[PBEsol on HSE06 geometries] aluminum nitride, Hg_Al center, charge 0, spin 1/2, about C3v symmetry, nucleus: Al with 4 N at 1.87 to 1.89 Å, 1.89 Å from the atom with the most spin, mean of 3 alike: e²qQ/h of ²⁷Al = 4.22 MHz, atomic spin population (Voronoi partitioning) = 0.000 electrons
[rev-vdW-DF2] MoH2Cp2 adsorbed on Si-terminated tetragonal MoSi2(112) precovered with 7.3 H per nm², lateral cell area: 1.65 nm² (remark: this method missed its lab check on clean surfaces; the surface itself rearranges): adsorption energy E_ads (negative = bound) = -1.40 eV
[HSE06] monoclinic hafnia (#14), Cu_i-In_Hf, charge -1, spin 1/2, about C1 symmetry, nucleus: O with 4 Hf at 2.09 to 2.30 Å and 1 Cu at 2.27 Å, 2.27 Å from the atom with the most spin (remark: this charge is never the stable one): l = 1 component of the spin population in the atom's PAW sphere = 0.043 electrons
[ωB97M-V/SMD//B3LYP-D4] aqueous cleavage of the Sn-O bond of Sn(CH3)(OH)2-OSn(OH)2CH3 (a cluster model of a tin-oxo resist) by acetic acid, extra explicit waters: 3, etchant: 1 M, path: new group binds to the metal first (remark: this method missed its lab check; rough, as its top isn't a saddle; the metal has fewer neighbors than in many solids, so may react far more easily than its film; the metal may hold too few waters; ωB97M-V's barriers on metals are below measured ones; forms with a further bridge, which can be much lower, were left out): Δ‡G at 25 °C (greatest increase from the reactants or any preceding local minimum) = 34.1 kJ/mol, common logarithm of the transition-state theory (TST) rate per bond per second in 1 molar etchant at 25 °C = 6.8
[rev-vdW-DF2//r²SCAN+rVV10] α-cristobalite SiO2(101) with single silanols (one OH per surface Si) at 4.9 per nm², reaction O-Mn(EtCp)* + H2O + H2O → O-Mn(OH)* + EtCpH + H2O (co-reactant's ligand exchange; following O-H* + Mn(EtCp)2 → O-Mn(EtCp)* + EtCpH; the grafted Mn is bonded to one O and one OH of the surface), lateral cell area of 1.63 nm² (remark: not checked against measurements): co-adsorption energy of both molecules before reaction, negative if bound = -1.56 eV, net reaction energy including product desorption, from separated reactants to separated products = 0.18 eV, energy change from separated reactants to products still adsorbed on the surface = -1.52 eV, energy change on desorption of both gaseous reaction products = 1.70 eV
[PBEsol on HSE06 geometries] monoclinic gallium(III) oxide, O_i-Sn_Ga, charge 0, spin 1/2, on the Ga site with 6 O at a mean 2.00 Å, about C1 symmetry, nucleus: Ga with 6 O at 1.86 to 2.20 Å, 3.37 Å from the atom with the most spin (remark: this charge is never the stable one): nuclear quadrupole coupling constant (NQCC) of gallium-69 = -23.8 MHz, atomic spin population (Voronoi partitioning) = -0.001 electrons
[LAK on r²SCAN geometries] amorphous Ga-Zn mixed oxide with a molar Ga-to-Zn ratio of 1:1, Ga atom (bonded to 4 O; 2.29 Å from the defect) at interstitial H (charge -1; as a hydroxyl; nearest metals Ga at 2.3 Å, Zn at 2.4 Å, Zn at 2.6 Å, Zn at 2.7 Å and Zn at 2.9 Å) (remark: such values missed their lab check; a learned potential made the glass; metals trap two of the electrons): nuclear quadrupole coupling constant C_Q of ⁷¹Ga = -18.5 MHz
[PBEsol] zirconium mononitride (#225), Ta randomly substituted for Zr, 12.0 defects per 100 lattice sites, i.e. 24% of the Zr sublattice: RMS atomic displacement from lattice sites = 0.04 Å, largest principal strain against the perfect crystal at equal volume, in any cell, uncertain by up to 2 points = 0.2 %